{"formula": "cyclo-C(CC)CCCHCH adsorption structure on RuAl(110) with Al/Ru surface termination", "xc": "rev-vdW-DF2", "minimum adsorbate–surface C–Ru distance [Å]": 1.98, "minimum adsorbate–surface C–Al distance [Å]": 2.03, "d_max(C-C) within the adsorbate [Å]": 1.47, "C–H bond length in the adsorbate [Å]": 1.09}
{"formula": "TMIn precursor adsorbed on a bare (110)-oriented RuO₂ substrate", "case": "coverage 0.85 per nm², intact", "xc": "rev-vdW-DF2", "remark": "at best metastable, as a reacted form is lower in r2SCAN+rVV10", "shortest C-Ru bond length between adsorbate and surface [Å]": 2.56}
{"formula": "CH3CHI adsorbed on Ru(0001) precovered with 5.9 CH3 per nm²", "case": "1.02 nm² cell", "xc": "rev-vdW-DF2", "remark": "an adsorbed state may be short-lived", "minimum adsorbate–surface C–Ru distance [Å]": 2.14, "minimum adsorbate–surface I–Ru distance [Å]": 2.73, "C–H bond length in the adsorbate [Å]": 1.10, "internal C-C bond length of the adsorbate [Å]": 1.52, "C–I bond length in the adsorbate [Å]": 2.24}